{"formula": "Y4TeSSe4", "sg": "Cm", "xc": "GGA-PBEsol", "alloy formation enthalpy from the C2/m parent compounds Y2SSe2 and Y2TeSe2 [meV/atom]": -1.716}